Calculated properties

Task: estimate the r2SCAN+rVV10 result for an Al_Hf + V_O complex at the (100)-plane 180° domain wall in Pca2₁ orthorhombic HfO₂ (with the tetragonal pattern reversed and the polar layers in register, charge +1, defect at (0, 0, 0) and (-0.25, -0.25, -0.25) of the non-polar parent's cell, 3-fold O site, one defect per 51 Å² of wall, wall moving with oxygen crossing the cation plane) (remark: not checked against measurements).
Answer: DW migration barrier, defect-free, same wall area 0.097 eV

Q: What does r2SCAN give for polar orthorhombic (Pca21) ZrO2 with Ce on 3.12% of the cation sites (stress-free, one quasi-random Zr31CeO64 cell, uniform polarization reversal with the polar and spacer layers swapping roles) (remark: the same calculation in r2SCAN+rVV10 missed its lab check; real films switch at far lower fields)?
A: The intrinsic E_c from the steepest slope of the path (forward) is 9.6 MV/cm and the intrinsic switching field from the maximum slope of the energy path, backward is 9.5 MV/cm.

Q: What does r2SCAN give for an O atom (bonded to 1 In, 1 Ga and 2 Zn; 1.84 Å from the defect) at interstitial H (charge +1; as a hydroxyl; nearest metals Zn at 2.2 Å, Ga at 2.3 Å, In at 2.4 Å, In at 2.6 Å and Zn at 2.7 Å) in amorphous InGaZnO4 (remark: not checked against measurements; a learned potential made the glass; without the cell's charged background, about 0.2 eV higher per unit of positive charge; with the core hole its sign may differ)?
A: The initial-state O 1s core-level binding energy shift relative to the O average in the defect-free film is 0.16 eV and the initial-state O 1s core-level shift (CLS) from the same atom's binding energy in the pristine structure is 0.21 eV.

Q: What does r2SCAN+rVV10 give for the reaction Mo(MeCp)(CO)2(NO) → Mo(MeCp)(CO)(NO)* + CO (Mo(MeCp)(CO)2(NO) = dicarbonyl(methylcyclopentadienyl)(nitrosyl)molybdenum) at a full inhibitor layer of acetic acid (bound by AcOH + NH2* → C2H3O2* + NH3; 4.3 per nm²), less one molecule per cell, on amorphous Si₃N₄ with surface densities of 4.3 NH₂ and 4.3 NH per nm² (1.16 nm² surface unit cell) (remark: one patch of a glass that a learned potential made; the slab has a lower form)?
A: The length of the reacting Mo–N bond in the transition-state structure is 2.30 angstrom and the length of the reacting Mo–C bond in the transition-state structure is 2.46 angstrom.

Task: estimate the HSE06 + Boltzmann transport with a constant mean free path result for hexagonal LaZn₅ (P6/mmm, hexagonal) (r2SCAN-relaxed structure) (remark: the same calculation in r2SCAN missed its lab check).
Answer: apparent Hall density at T = 295 K based on the magnitude of the average R_H 2.00 ×10²² cm⁻³ and μ_H/λ at 295 K (mean free path λ in nm) 1.76 cm² V⁻¹ s⁻¹

Q: What does r2SCAN+rVV10 give for P42/nmc tetragonal Hf₀.₅Zr₀.₅O₂ containing 6.25% aluminum and 3.12% tungsten on the metal sites (fully relaxed, single Zr₁₅Hf₁₄Al₂WO₆₄ SQS) (remark: the tetragonal cell is distorted, and is tetragonal only on average; the cell is held, and may deform if free)?
A: The average Born effective charge of Al is 3.25 e, the average Born effective charge of Hf is 5.26 e, the average Born effective charge of Zr is 5.34 e, the average Born effective charge of W is 6.87 e and the average Born effective charge of O is -2.61 e.

Task: estimate the r2SCAN+rVV10 result for the reaction [C2F3O2]* + MoO2Cl2 → Cl* + [C2F3O2]MoO2Cl at a full inhibitor layer of CF3COOH (bound by CF3COOH + OH* → C2O2F3* + H2O; 3.4 per nm²), less one molecule per cell, on amorphous SiO2 with 4.1 OH per nm² (1.45 nm² cell) (remark: not checked against measurements; one patch of a glass that a learned potential made; the slab has a lower form).
Answer: reaction energy before product desorption, relative to the separated reactants 0.03 eV and ΔE, separated reactants → separated products 0.53 eV

Task: estimate the PBE0-D3(BJ)/SMD//B3LYP-D4 with no outer waters result for the aqueous conversion of [Co(C2H4NO2)2(H2O)2] (octahedral, quartet, ligand bound by 2 amine N and 2 carboxyl O) to [Co(C2H4NO2)2(H2O)] (trigonal bipyramidal, quartet, ligand bound by 2 amine N and 2 carboxyl O) (balanced by liquid water; ligand, in any protonation state: glycinate) (remark: not checked against measurements).
Answer: standard Gibbs free energy change at 25 °C 1.1 kJ/mol

Q: What does ωB97M-V/C-PCM//B3LYP-D4 give for the rupture of the Si–N linkage upon H₂PO₄⁻ attack on Si(OH)₃–NH₂ (a molecular model of silicon nitride) in aqueous media (3 additional explicit H₂O, etchant at 1 mol L⁻¹, associative reaction path) (remark: this method missed its lab check)?
A: The Gibbs free energy of the reactant complex relative to the separated reactants at 25 °C is 10.7 kJ/mol, the relative Gibbs energy of TS1 (Si-O formation, 25 °C, separated reactants taken as zero) is 25.2 kJ/mol, the Gibbs free energy of the intermediate (adduct) relative to the separated reactants at 25 °C is -33.6 kJ/mol, the ΔG of TS2 vs. separated reactants (Si–N cleavage, 25 °C) is -10.2 kJ/mol and the Gibbs free energy of the product complex relative to the separated reactants at 25 °C is -47.8 kJ/mol.

Task: estimate the PBEsol ΔSCF on r2SCAN+rVV10 geometries result for a surface Co atom (bonded to H and 7 Si; 0.5 Å below the adsorbate-free surface's top heavy atom) beside reacted SiH3(NMe2) (split into C2H8NSi (on Co and Si) and H (on Co and Si)) on clean Si-Co-Si trilayer-terminated CoSi₂(111) (surface coverage 0.91 nm⁻²) (remark: its lab check passed, but had no case like this; other products may be lower).
Answer: ΔE_B(Co 2p3/2) relative to the substrate line -0.10 eV

Task: estimate the HSE06 (partly with r2SCAN force constants) + T-matrix and Boltzmann transport result for V on Ge's site in zinc-blende GeSi (F-43m) (ordered model, charge -1, 2 unpaired electrons, no free-carrier scattering, 1e20 defects/cm³) (remark: the same calculation in r2SCAN missed its lab check on dopants that give free carriers; leaves out scattering by the defect's spin or reorientation; from a small supercell, whose images affect the defect strongly; the real, disordered material conducts heat much less well).
Answer: κ_L (300 K, boundary MFP 20 nm) 8.14 W/m-K, κ_L (300 K, boundary MFP 100 nm) 17.1 W/m-K and κ_L (300 K, boundary MFP 1000 nm) 31.6 W/m-K

Q: What does CCSD(T)//ωB97X-D3(BJ) give for the gas-phase dissociative electron attachment e⁻ + ZnMe(iPr) → Zn(iPr)⁻ + CH3 (remark: not checked against measurements)?
A: The minimum energy thermochemically required for the reaction at 0 K is 2.25 eV.